formula	symmetry	functional	screening parameter [Å⁻¹]
CsTlBr4	P21/c, monoclinic	a fit to the RPA's screening (on r²SCAN's bands)	1.15
Be3B2N4	P63mc	a fit to the RPA's screening (on r²SCAN's bands)	1.56
NaLaTi2O6	Cmmm, orthorhombic	a fit to the RPA's screening (on r²SCAN's bands)	1.40
Cs2SrTaO4F	Cmcm, orthorhombic	a fit to the RPA's screening (on r²SCAN's bands)	1.31
LiBa4SbTe3	P3m1	a fit to the RPA's screening (on r²SCAN's bands)	1.13
LiBa2Th2ONF8	I-4m2, tetragonal	a fit to the RPA's screening (on r²SCAN's bands)	1.42
LiSiON	Pca21, orthorhombic	a fit to the RPA's screening (on r²SCAN's bands)	1.40
ScInAl2O6	R3, rhombohedral	a fit to the RPA's screening (on r²SCAN's bands)	1.49
chalcopyrite BeSnAs2	-	a fit to the RPA's screening (on r²SCAN's bands)	1.21
Mg22Ti6O27	P2/m, monoclinic	a fit to the RPA's screening (on r²SCAN's bands)	1.41
RbKAgSeCl	P4/nmm, tetragonal	a fit to the RPA's screening (on r²SCAN's bands)	1.19
Lu7GeNb7WO32	P1, triclinic	a fit to the RPA's screening (on r²SCAN's bands)	1.43
ordered LiSr0.75Ca0.25Ga0.75Al0.25N2	Pm, monoclinic	a fit to the RPA's screening (on r²SCAN's bands)	1.33
BeSiAs2	P-4m2, tetragonal	a fit to the RPA's screening (on r²SCAN's bands)	1.25
akimotoite (MgSiO3)	-	a fit to the RPA's screening (on r²SCAN's bands)	1.53
GeSiB5	Cm, monoclinic	a fit to the RPA's screening (on r²SCAN's bands)	1.36